Calculated properties

formula & space group & system & theory & remark & result \\
\hline
pentamolybdenum trisilicide (Mo5Si3) & #140 & Mo interstitial & r2SCAN + transition-state theory with r2SCAN vibrations & this method missed its lab check on diffusion in compounds; its lowest form is Mo on Si's site plus Si interstitial & lg D of the defect itself, ⊥ c, 300 °C, D in cm² s⁻¹ -13.9 \\
Si vacancy on Rh-terminated Pnma Rh2Si(100) & - & unreconstructed surface, lowest-energy termination & RPBE + transition-state theory with r2SCAN vibrations & the same calculation in r2SCAN missed its lab check on pure metals' adatoms & log10 D of the defect itself, not weighted by its concentration, in cm²/s at 300 °C along [010] -14.8; log10(δD_s / cm³ s⁻¹) at 100 °C along [010], stoichiometric crystal -37.6; log10(δD_s / cm³ s⁻¹) at 300 °C along [010], stoichiometric crystal -28.1; log10(δD_s / cm³ s⁻¹) at 400 °C along [010], stoichiometric crystal -25.5 \\
Si adatom on the Y-terminated YSi(010) surface (CrB structure) & - & unreconstructed surface, lowest-energy termination & RPBE + transition-state theory with r2SCAN vibrations & the same calculation in r2SCAN missed its lab check on pure metals' adatoms; this ideal face wouldn't be stable in equilibrium & log10 D of the defect itself, not weighted by its concentration, in cm²/s at 300 °C along [001] -13.2 \\
dizirconium silicide (Zr2Si) & #140 & Si vacancy & r2SCAN + transition-state theory with r2SCAN vibrations & this method missed its lab check on diffusion in compounds; a lower path may exist & lg D of the defect itself, ⊥ c, 300 °C, D in cm² s⁻¹ -48.5 \\
self-adatom on the (331) surface of face-centered cubic copper & - & ideal bulk termination & RPBE + transition-state theory with r2SCAN vibrations & the same calculation in r2SCAN missed its lab check & log10 D of the defect itself, not weighted by its concentration, in cm²/s at 300 °C along [-110] -5.3; log10(δD_s / cm³ s⁻¹) at 100 °C along [-110] -18.3; log10(δD_s / cm³ s⁻¹) at 300 °C along [-110] -15.5; log10(δD_s / cm³ s⁻¹) at 400 °C along [-110] -14.8 \\
nickel disilicide (NiSi2) & #225 & Si interstitial & RPBE + transition-state theory with r2SCAN vibrations & the same calculation in r2SCAN missed its lab check on diffusion in compounds; its lowest form is Si on Ni's site plus Ni interstitial & lg D of the migrating defect, D in cm² s⁻¹, 300 °C -10.7 \\
single Nb adatom on the mixed Nb/Si-terminated C40-NbSi2(11-20) surface & - & unreconstructed surface, lowest-energy termination & r2SCAN + transition-state theory with r2SCAN vibrations & this method missed its lab check on pure metals' adatoms; a lower path may exist; may not be converged with the cell's size; uses lower magnetic states in which it wasn't relaxed; this ideal face wouldn't be stable in equilibrium & log10 D of the defect itself, not weighted by its concentration, in cm²/s at 300 °C along [001] -31.2; log10(δD_s / cm³ s⁻¹) at 100 °C along [001], stoichiometric crystal -71.0; log10(δD_s / cm³ s⁻¹) at 300 °C along [001], stoichiometric crystal -49.4; log10(δD_s / cm³ s⁻¹) at 400 °C along [001], stoichiometric crystal -43.5 \\
atomic Hf adsorbed on the Al/Hf-terminated (001) facet of HfAl (structure type CrB) & - & ideal bulk termination & RPBE + transition-state theory with r2SCAN vibrations & the same calculation in r2SCAN missed its lab check on pure metals' adatoms; its lowest form is Hf on Al's site plus Al adatom; uses lower magnetic states in which it wasn't relaxed; this ideal face wouldn't be stable in equilibrium & log10 D of the defect itself, not weighted by its concentration, in cm²/s at 300 °C along [100] -14.1 \\
Al2La intermetallic & #227 & paired Al and La vacancies & RPBE + transition-state theory with r2SCAN vibrations & the same calculation in r2SCAN missed its lab check on diffusion in compounds & lg D of the migrating defect, D in cm² s⁻¹, 300 °C -9.0 \\
HfSi2 & Cmcm & Hf vacancy & RPBE + transition-state theory with r2SCAN vibrations & the same calculation in r2SCAN missed its lab check on diffusion in compounds; a lower path may exist & log10 of the defect diffusion coefficient along the b axis in cm²/s at 300 °C -49.2 \\
ZrAl intermetallic & #63 & Zr vacancy & r2SCAN + transition-state theory with r2SCAN vibrations & this method missed its lab check on diffusion in compounds; its lowest form is Al vacancy plus Al on Zr's site; uses lower magnetic states in which it wasn't relaxed & log10 of the defect diffusion coefficient along the a axis in cm²/s at 300 °C -17.3 \\
vacancy on the hcp Ru(10-12) surface & - & unreconstructed surface, lowest-energy termination & r2SCAN + transition-state theory with r2SCAN vibrations & this method missed its lab check on pure metals' adatoms; uses lower magnetic states in which it wasn't relaxed & log10 D of the defect itself, not weighted by its concentration, in cm²/s at 300 °C along [010] -12.6; log10(δD_s / cm³ s⁻¹) at 100 °C along [010] -37.0; log10(δD_s / cm³ s⁻¹) at 300 °C along [010] -27.7; log10(δD_s / cm³ s⁻¹) at 400 °C along [010] -25.1 \\